{"formula": "Ta4N5(001) [I4/m] on a Pt5Se4(001) [P21/c] substrate", "xc": "r²SCAN+rVV10", "work per unit area to separate the interface into two free surfaces [J/m^2]": 1.68, "shortest interatomic distance across the interface [Å]": 2.66, "contact potential difference [eV]": -2.49}
{"formula": "CdP2(100) [Pna21] on a Ta3N5(110) [Cmcm] substrate", "xc": "r²SCAN+rVV10", "work per unit area to separate the interface into two free surfaces [J/m^2]": 1.00, "shortest interatomic distance across the interface [Å]": 2.33, "interface dipole (ID) [eV]": -0.0793}
{"formula": "Pt(100) [Fm-3m] on a NaYS2(10-14) [R-3m] substrate", "xc": "r²SCAN+rVV10", "remark": "this method failed a lab check: work of separation", "work per unit area to separate the interface into two free surfaces [J/m^2]": 1.82}
{"formula": "Na3AgO2(001) [Ibam] on a PbTiO3(100) [Pm-3m] substrate", "xc": "r²SCAN+rVV10", "work per unit area to separate the interface into two free surfaces [J/m^2]": 1.85, "shortest interatomic distance across the interface [Å]": 1.99, "interface dipole (ID) [eV]": -3.84}